Computed values

Formula & Symmetry & Case & Theory & Remark & Result \\
\hline
hexagonal BN & - & (C_B–v_N) defect complex, at the measured lattice, charge -1, spin 1/2, about C1 symmetry, nucleus: B with 3 N at 1.42 to 1.47 Å, 2.42 Å from the atom with the most spin & HSE06 hybrid DFT & this charge is never the stable one; in a test radical the isotropic part was over 25% off the all-electron value & ¹¹B Fermi contact term A_iso 0.44 MHz; axial part b of the boron-11 hyperfine tensor (where A∥ = a + 2b) 1.64 MHz \\
GaN & - & Na_Ga, charge 0, Cs but nearly C3v symmetry, local vibrational mode: the highest of 4, mainly a stretch of N-Na, in a phonon gap & RPBE at r2SCAN's lattice & its lab check passed, but had no case like this & harmonic frequency 496 1/cm \\
bond scission in SiH₂I₂* giving SiH₂I* + I* on Si-terminated tetragonal WSi₂(112) after adsorption of an additional 14.5 Si atoms nm⁻² & - & simulation cell of 1.24 nm² in the surface plane & rev-vdW-DF2 & this method missed its lab check on clean surfaces' barriers; the surface itself rearranges; the layer rearranges into a lower form than its reference; an adsorbed state may be short-lived; the barrier may be far too high, as the path may not begin at the reactant's lowest pose; the search may have missed a lower arrangement of the layer & activation barrier relative to the adsorbed reactant 0.35 eV \\
gaseous SiH(NiPr2) & - & name: (diisopropylamido)hydridosilicon & G0W0@ωB97X-D3(BJ)//ωB97X-D3(BJ) & - & IE of occupied level 1, numbered from the top with degenerate levels merged 8.4 eV; IE of occupied level 2, numbered from the top with degenerate levels merged 9.2 eV; IE of occupied level 3, numbered from the top with degenerate levels merged 11.2 eV; IE of occupied level 4, numbered from the top with degenerate levels merged 12.0 eV; IE of occupied level 5, numbered from the top with degenerate levels merged 12.3 eV; IE of occupied level 6, numbered from the top with degenerate levels merged 12.9 eV \\
aqueous scission of the germanium–silicon bond in Ge(OH)₃-SiH₃ (a molecular model for SiGe) by HF in the presence of H₃O⁺ & - & reactants plus 3 explicit H2O, preformed etchant complex conc. 1 M, associative mechanism & ωB97M-V/SMD//B3LYP-D4 & this method missed its lab check; the change with temperature is unreliable; ωB97M-V's barriers for Ge and SiGe are far above those from measured etch rates & free energy of activation ΔG_act (80 °C, max. rise from reactants or any prior minimum, even off-path) 204.2 kJ mol⁻¹; base-10 logarithm of the per-bond Eyring rate in s⁻¹ at 80 °C and a pre-associated etchant concentration of 1 mol L⁻¹ -17.3 \\
GaSb & - & v_Sb, charge -1, atom: Sb with 4 Ga at 2.64 to 2.70 Å, 4.3 Å from the defect & HSE06 ΔSCF on r2SCAN geometries & such values missed their lab check, which had only other elements; metastable, as the same atoms form a lower defect; one k-point can split like atoms by about 0.3 eV & Sb 3d core-level binding energy shift from the defect-free crystal -0.35 eV \\
bare β-Si3N4(0001) & - & F atom (bonded to C; F-C 1.39 Å; one of 3 alike) of intact adsorbed hexafluorobutadiene, coverage 0.67 per nm² & r2SCAN+rVV10 & the surface is metastable, as it has a lower form; at best metastable, as a reacted form is lower & vertical distance above the highest heavy atom of the adsorbate-free surface 2.1 Å \\
bare GaAs(110) & - & etch step (*As)2(*AsF)GaF → the surface without it + GaF(g) (GaF leaving; once the site has reacted with 1 F2), 1.35 nm² cell & HSE06-D3(BJ)//r2SCAN+rVV10 & not checked against measurements & ΔE for the reaction giving separated products 2.70 eV; desorption energy E_des of the volatile product 1.08 eV \\
cubic Y2O3 & Ia-3 & Hf on Y's site next to a vacancy of O, charge +1, on the Y site with 6 O at 2.25 to 2.33 Å, atom: Y with 5 O at 2.22 to 2.32 Å, 2.3 Å from the defect & r2SCAN ΔSCF & such values missed their lab check, which had only other elements & Y 3d binding energy shift with respect to the corresponding site in the pristine bulk -0.01 eV; Y 3d binding energy minus its site-averaged value in the defect-free lattice -0.04 eV; initial-state component of the yttrium 3d XPS chemical shift, referenced to the same crystallographic site in the defect-free host 0.34 eV; screening contribution to the Y 3d binding-energy shift with respect to the corresponding site in the pristine crystal -0.35 eV \\
ZnS & F4̄3m, no. 216 & (112) antiphase boundary, after in-plane rigid-body translation from the ideal structure, average of two inequivalent boundaries & r2SCAN meta-GGA & not checked against measurements; the two boundaries charge each other, so it depends on their spacing & fault energy per unit area 2569 mJ/m² \\
zircon-type HfSiO₄ & - & (B_Si–N_O) defect complex, charge -1, spin 1/2, about Cs symmetry, nucleus: Si with 4 O at 1.62 to 1.63 Å, 4.12 Å from the atom with the most spin & PBEsol on HSE06 geometries & - & atomic spin population (Voronoi partitioning) 0.000 electrons \\
Si & - & Caᵢ, charge 0, spin 1, about C3v symmetry, nucleus: Si with 4 Si at 2.35 to 2.36 Å, 5.97 Å from the atom with the most spin, mean of 6 alike & HSE06 hybrid DFT & probably depends on the cell's size; the isotropic part lacks core polarization & ²⁹Si HFC Axx (principal value of smallest magnitude) -10.1 MHz; middle principal silicon-29 HFC value by magnitude -10.2 MHz; ²⁹Si principal hyperfine coupling constant of largest magnitude -10.8 MHz \\
free-standing (101) slab of tetragonal (P42/nmc) ZrO₂ with 6 cation layers & - & indexed on a 3.6 × 3.6 × 5.2 Å cell, with 2 H2O taken up on each face, doped with 2 Y for Zr and 1 O vacancy per 45 Å² cell, dopants in the outermost cation layer & r2SCAN+rVV10 & not checked against measurements & E_sol (from bixbyite Y₂O₃, releasing m-ZrO₂) -0.667 eV per Y \\
baddeleyite-type HfO₂ & - & (Nb_Hf–Zr_Hf) defect complex, charge +1, atom: Nb with 7 O at 1.92 to 2.25 Å, part of the defect & HSE06 ΔSCF on r2SCAN geometries & such values missed their lab check, which had only other elements & Nb 3d binding energy minus that of niobium substituting for hafnium in charge state +1 -0.01 eV \\
BAs:Sn (F-43m, N_Sn = 5.7×10²⁰ cm⁻³, 1.56% of B sites) & - & periodically repeated neutral dopants, lattice constants fixed at the undoped r2SCAN values, no SOC & r2SCAN meta-GGA & not checked against measurements & electron Fermi energy (EF − Ec) with the donors replaced by host atoms and their electrons compensated by jellium 0.199 eV \\
Ga₂O₃ (amorphous) & - & H atom (of a hydroxyl; nearest O at 1.011 and 1.47 Å; its O has Ga at 1.99 Å (which has 5 O), Ga at 2.04 Å (5 O), Ga at 2.04 Å (5 O)) at interstitial H (charge -1; as a hydroxyl; nearest metals Ga at 2.4 Å, Ga at 2.5 Å, Ga at 2.6 Å, Ga at 2.6 Å and Ga at 2.9 Å) & HSE06 on r2SCAN geometries & such values missed their lab check, which had only other elements; a learned potential made the glass; metals trap two of the electrons; includes a lasting rearrangement of the glass & C_Q (e²qQ/h) of ²H 0.163 MHz; quadrupolar asymmetry parameter ηQ 0.09 \\
In-vacancy defect near the interface between Al₂O₃ and In₀.₅Ga₀.₅As(110) & - & 2.6 Å into the In0.5Ga0.5As from interface 2, the lower (110) face of In0.5Ga0.5As against Al2O3, at a site bonded to 4 As, Fermi level at the VBM of In0.5Ga0.5As, against tetragonal In & r2SCAN meta-GGA & one site in one model; includes a wider rearrangement of the stack; not checked against measurements & formation energy, charge state 0 2.55 eV \\
nitrogen substituted for oxygen at the head-to-tail 90° (101) domain boundary in tetragonal PbTiO₃ & - & q = -1, defect at (x, y, z) = (0.5, 0, 0.5) in the nonpolar parent cell, 1 defect/89 Å² of DW & r2SCAN on r2SCAN+rVV10 geometries & not checked against measurements; the periodic cell distorts the wall's potential step; uncorrected for its images' field, which can attract the wall & defect–domain-wall binding energy (positive = attractive) 0.056 eV; magnitude of the defect energy difference between the two domains 0.000 eV \\
one Mn adatom on strained Pt(111) (εxx = εyy = +3%) & - & - & DFT (PBEsol) & not checked against measurements & hopping barrier along the easiest diffusion direction 0.163 eV \\
monoclinic ZrO2 & P21/c & Nb on Zr's site next to interstitial O, charge -2, spin 1/2, about C1 symmetry, nucleus: Zr with 7 O at 2.05 to 2.38 Å, 3.42 Å from the atom with the most spin & HSE06 hybrid DFT & not checked against measurements & ⁹¹Zr quadrupole coupling constant CQ -32.4 MHz; electric field gradient asymmetry parameter 0.55 \\
(110) NiF₂ & - & reaction Ni(py)2* + 2 F* → Ni vacancy + NiF2(py)2(g) (py = pyridine) at a top Ni atom (originally bonded to 5 F), lateral cell area of 1.20 nm² & rev-vdW-DF2//r2SCAN+rVV10 & not checked against measurements; a state may be metastable; a structure isn't fully relaxed; another spin state is close in energy; its electronic state is in doubt & ΔE_des of the etch product 3.45 eV \\
H-terminated Ge(100)-(2×1) (one H per dimer atom) & - & band of the rock of CH3 bonded to C (mixed with the rock of CH3 bonded to N; C-C stretch of CH3 bonded to C; the highest in wavenumber of 3 such; 2 modes per cell) at the reacting site after the step Ge-H* + Hf(NEtMe)4 → Ge-Hf(NEtMe)3* + HNEtMe, lateral cell size 1.3 nm² & DFT (PBEsol) & the product may have lower forms & harmonic freq. (intensity-weighted avg.) 1054 1/cm \\
amorphous Ga-Zn oxide (Ga:Zn = 5:1) & - & O atom (neighbours Ga at 1.77 Å (which has 4 O), Ga at 1.90 Å (5 O); 3.57 Å from the defect) at an O vacancy holding one H (charge -1; as H on metal; the missing O was bonded to 3 Ga; nearest metals Ga at 1.6 Å, Ga at 2.1 Å, Ga at 2.2 Å, Zn at 3.2 Å and Ga at 3.6 Å) & LAK on r2SCAN geometries & such values missed their lab check; a learned potential made the glass; metals trap two of the electrons & C_Q(¹⁷O) -6.30 MHz; quadrupolar asymmetry parameter ηQ 0.26 \\
TiSi₂ (Strukturbericht C54), (113) twin boundary, Ta on Si site & - & Si-site substitution at a distance of 2.0 Å from the boundary plane, 0.72 nm² per solute atom, lattice parameters ordered a < b < c & r2SCAN meta-GGA & not checked against measurements; the solute relaxes over 1 Å off that site & segregation energy relative to a substitutional site in bulk TiSi₂ (negative = favorable segregation) -1.10 eV \\